crystal	system	method	remark	result
a-InGaZnO4 cooled at a rate of 3 × 10¹² K/s	O atom (bonded to 1 In and 3 Zn; 3.64 Å from the defect) at an O vacancy (charge +2; the missing O was bonded to 1 In, 1 Ga and 2 Zn; nearest metals Zn at 2.1 Å, In at 2.2 Å, Zn at 2.3 Å, Ga at 2.6 Å and Ga at 3.6 Å)	HSE06 on r2SCAN geometries	such values missed their lab check; a learned potential made the glass; includes a lasting rearrangement of the glass; the sign means little, as η is near 1	¹⁷O C_Q 2.48 MHz
amorphous In-Ga-Zn oxide (In:Ga:Zn = 2:1:1)	O atom (bonded to 3 In and 1 Zn; 2.73 Å from the defect) at interstitial H (charge -1; as a hydroxyl; nearest metals In at 2.5 Å, Zn at 2.5 Å, In at 2.6 Å, In at 2.6 Å and Zn at 2.7 Å)	r²SCAN	such values missed their lab check; a learned potential made the glass; metals trap two of the electrons, and in HSE06 such forms are almost never as stable as charge +1	¹⁷O C_Q 2.36 MHz; electric field gradient asymmetry parameter 0.54
amorphous InZnO_x (In/Zn = 1/1)	O atom (bonded to 2 In and 2 Zn; 3.03 Å from the defect) at an O vacancy (charge +2; the missing O was bonded to 2 In and 1 Zn; nearest metals In at 2.1 Å, Zn at 2.2 Å, In at 2.3 Å, Zn at 2.9 Å and In at 2.9 Å)	HSE06 on r2SCAN geometries	such values missed their lab check; a learned potential made the glass	¹⁷O C_Q -3.25 MHz
amorphous In-Ga-Zn-O (In:Ga:Zn = 1:3:2)	O atom (bonded to 3 Ga at 1.87 to 1.90 Å), quenched sample no. 7, free of defects	HSE06 on r2SCAN geometries	such values missed their lab check; a learned potential made the glass	¹⁷O C_Q 6.47 MHz
amorphous In-Ga-Zn-O (In:Ga:Zn = 2:1:3)	O atom (bonded to 2 In and 1 Zn; to 3 In and 1 Zn without the defect; 3.82 Å from the defect) at interstitial H (charge +1; as a hydroxyl; nearest metals Zn at 2.5 Å, In at 2.7 Å, In at 2.7 Å, In at 2.7 Å and Zn at 2.9 Å)	r²SCAN	such values missed their lab check; a learned potential made the glass; includes a lasting rearrangement of the glass	¹⁷O C_Q -5.05 MHz; electric field gradient asymmetry parameter 0.80